Calculated properties

Q: What does r²SCAN give for Sc<sub>3</sub>AlC<sub>4</sub> (Immm)?
A: The mean Bader basin volume (Sc) is 9.7 Å³, the mean Bader basin volume (Al) is 7.7 Å³ and the mean Bader basin volume (C) is 13.9 Å³.

Q: What does r²SCAN give for Sc<sub>2</sub>IrPt<sub>3</sub>Sn<sub>4</sub> (P-4m2)?
A: The mean Bader basin volume (Sc) is 13.4 Å³, the mean Bader basin volume (Pt) is 26.4 Å³, the mean Bader basin volume (Ir) is 22.6 Å³ and the mean Bader basin volume (Sn) is 19.4 Å³.

Q: What does r²SCAN give for Hf<sub>6</sub>FeSn<sub>2</sub> (P-62m)?
A: The mean Bader basin volume (Hf) is 18.0 Å³, the mean Bader basin volume (Fe) is 20.9 Å³ and the mean Bader basin volume (Sn) is 28.6 Å³.

Task: estimate the r²SCAN result for CoPt5Bi (P4/mmm).
Answer: mean Bader basin volume (Co) 9.7 Å³, mean Bader basin volume (Pt) 18.0 Å³ and mean Bader basin volume (Bi) 21.2 Å³

Q: What does r²SCAN+rVV10 give for Ag2SbAsTe4 (P2/m)?
A: The mean Bader basin volume (Ag) is 20.5 Å³, the mean Bader basin volume (Sb) is 24.6 Å³, the mean Bader basin volume (As) is 21.6 Å³ and the mean Bader basin volume (Te) is 31.2 Å³.

Q: What does r²SCAN+rVV10 give for β-KBiSe<sub>2</sub>?
A: The mean Bader basin volume (K) is 21.5 Å³, the mean Bader basin volume (Bi) is 23.9 Å³ and the mean Bader basin volume (Se) is 37.2 Å³.

Task: estimate the r²SCAN result for CaLa<sub>3</sub>Rh<sub>8</sub> (R3m).
Answer: mean Bader basin volume (Ca) 12.5 Å³, mean Bader basin volume (La) 19.6 Å³ and mean Bader basin volume (Rh) 18.8 Å³

Task: estimate the r²SCAN+rVV10 result for CsMgPuSe<sub>3</sub> (Cmcm).
Answer: mean Bader basin volume (Cs) 39.3 Å³, mean Bader basin volume (Mg) 6.5 Å³, mean Bader basin volume (Pu) 21.7 Å³ and mean Bader basin volume (Se) 41.7 Å³

Q: What does r²SCAN give for Cs<sub>2</sub>(UO<sub>2</sub>)<sub>2</sub>(SeO<sub>4</sub>)<sub>3</sub> (P-42<sub>1</sub>m)?
A: The mean Bader basin volume (Cs) is 38.8 Å³, the mean Bader basin volume (U) is 14.7 Å³, the mean Bader basin volume (Se) is 8.5 Å³ and the mean Bader basin volume (O) is 17.1 Å³.

Task: estimate the r²SCAN result for Co2VGe (P63/mmc).
Answer: mean Bader basin volume (Co) 12.2 Å³, mean Bader basin volume (V) 10.0 Å³ and mean Bader basin volume (Ge) 14.3 Å³

Q: What does r²SCAN give for TiFe<sub>4</sub>Rh (F-43m)?
A: The mean Bader basin volume (Ti) is 10.2 Å³, the mean Bader basin volume (Fe) is 12.3 Å³ and the mean Bader basin volume (Rh) is 18.6 Å³.

Q: What does r²SCAN+rVV10 give for ZrSn<sub>2</sub>Cl<sub>8</sub> (C2/m)?
A: The mean Bader basin volume (Zr) is 11.8 Å³, the mean Bader basin volume (Sn) is 22.1 Å³ and the mean Bader basin volume (Cl) is 30.8 Å³.

Q: What does r²SCAN give for VPd<sub>5</sub> (Amm2)?
A: The mean Bader basin volume (V) is 10.2 Å³ and the mean Bader basin volume (Pd) is 15.6 Å³.

Q: What does r²SCAN+rVV10 give for TlHgSbS<sub>3</sub> (P2<sub>1</sub>/m)?
A: The mean Bader basin volume (Tl) is 28.3 Å³, the mean Bader basin volume (Hg) is 27.2 Å³, the mean Bader basin volume (Sb) is 22.9 Å³ and the mean Bader basin volume (S) is 25.9 Å³.

Task: estimate the r²SCAN result for NbRuPdPt (Pmmm).
Answer: mean Bader basin volume (Nb) 12.1 Å³, mean Bader basin volume (Ru) 15.4 Å³, mean Bader basin volume (Pd) 15.0 Å³ and mean Bader basin volume (Pt) 17.7 Å³

Q: What does r²SCAN give for Zr3Rh4Cu (Pmmm)?
A: The mean Bader basin volume (Zr) is 12.8 Å³, the mean Bader basin volume (Rh) is 19.8 Å³ and the mean Bader basin volume (Cu) is 12.9 Å³.

Task: estimate the r²SCAN result for YPtIn<sub>5</sub> (P4/mmm).
Answer: mean Bader basin volume (Y) 16.9 Å³, mean Bader basin volume (Pt) 25.1 Å³ and mean Bader basin volume (In) 24.3 Å³

Q: What does r²SCAN give for La7Pt16 (I-42m)?
A: The mean Bader basin volume (La) is 20.2 Å³ and the mean Bader basin volume (Pt) is 20.8 Å³.

Q: What does r²SCAN+U give for Sr2Fe3Sb(PO4)6 (R3)?
A: The mean Bader basin volume (Sr) is 18.6 Å³, the mean Bader basin volume (Fe) is 7.5 Å³, the mean Bader basin volume (Sb) is 8.7 Å³, the mean Bader basin volume (P) is 2.8 Å³ and the mean Bader basin volume (O) is 15.6 Å³.

Q: What does r²SCAN give for Zn2SiO5 (Imm2)?
A: The mean Bader basin volume (Zn) is 11.0 Å³, the mean Bader basin volume (Si) is 2.8 Å³ and the mean Bader basin volume (O) is 15.5 Å³.

Q: What does r²SCAN give for indium gallium zinc oxide (ZnInGaO<sub>4</sub>) (Cmcm)?
A: The mean Bader basin volume (Zn) is 10.6 Å³, the mean Bader basin volume (In) is 11.4 Å³, the mean Bader basin volume (Ga) is 8.7 Å³ and the mean Bader basin volume (O) is 13.1 Å³.

Q: What does r²SCAN give for lithium sodalite (Li<sub>4</sub>Al<sub>3</sub>Si<sub>3</sub>O<sub>12</sub>Cl)?
A: The mean Bader basin volume (Li) is 3.5 Å³, the mean Bader basin volume (Al) is 3.5 Å³, the mean Bader basin volume (Si) is 2.8 Å³, the mean Bader basin volume (O) is 18.4 Å³ and the mean Bader basin volume (Cl) is 44.4 Å³.

Q: What does r²SCAN give for BaAu2GaGe (I-4m2)?
A: The mean Bader basin volume (Ba) is 25.9 Å³, the mean Bader basin volume (Au) is 26.9 Å³, the mean Bader basin volume (Ga) is 17.2 Å³ and the mean Bader basin volume (Ge) is 19.3 Å³.

Q: What does r²SCAN give for Au<sub>4</sub>InSn<sub>12</sub> (Im-3)?
A: The mean Bader basin volume (Au) is 26.0 Å³, the mean Bader basin volume (In) is 29.4 Å³ and the mean Bader basin volume (Sn) is 26.3 Å³.

Q: What does r²SCAN+rVV10 give for C10H18AuClCuN4O4 (C2221)?
A: The mean Bader basin volume (N) is 14.7 Å³, the mean Bader basin volume (H) is 6.2 Å³, the mean Bader basin volume (Cu) is 9.8 Å³, the mean Bader basin volume (Au) is 33.6 Å³, the mean Bader basin volume (C) is 9.0 Å³ and the mean Bader basin volume (O) is 16.6 Å³.

Task: estimate the r²SCAN result for Nd<sub>2</sub>CoGe<sub>2</sub> (C2/m).
Answer: mean Bader basin volume (Nd) 21.9 Å³, mean Bader basin volume (Co) 16.0 Å³ and mean Bader basin volume (Ge) 24.9 Å³

Task: estimate the r²SCAN+U result for CaCu(CO3)2 (P-1).
Answer: mean Bader basin volume (Ca) 11.9 Å³, mean Bader basin volume (Cu) 9.4 Å³, mean Bader basin volume (C) 3.1 Å³ and mean Bader basin volume (O) 13.4 Å³

Q: What does r²SCAN+rVV10 give for SmAuBi<sub>2</sub> (P4/nmm)?
A: The mean Bader basin volume (Sm) is 19.7 Å³, the mean Bader basin volume (Au) is 23.5 Å³ and the mean Bader basin volume (Bi) is 30.7 Å³.

Q: What does r²SCAN give for Mn<sub>2</sub>VGa (P4/mmm)?
A: The mean Bader basin volume (Mn) is 13.6 Å³, the mean Bader basin volume (V) is 12.1 Å³ and the mean Bader basin volume (Ga) is 16.0 Å³.

Task: estimate the r²SCAN result for ScNi<sub>4</sub>Ga (Cmmm).
Answer: mean Bader basin volume (Sc) 11.0 Å³, mean Bader basin volume (Ni) 13.4 Å³ and mean Bader basin volume (Ga) 13.5 Å³

Task: estimate the r²SCAN result for Pd8Ge2As (Immm).
Answer: mean Bader basin volume (Pd) 15.8 Å³, mean Bader basin volume (Ge) 13.0 Å³ and mean Bader basin volume (As) 14.7 Å³

Q: What does r²SCAN give for CaMgSi<sub>2</sub> (Pnma)?
A: The mean Bader basin volume (Ca) is 14.8 Å³, the mean Bader basin volume (Mg) is 6.9 Å³ and the mean Bader basin volume (Si) is 31.5 Å³.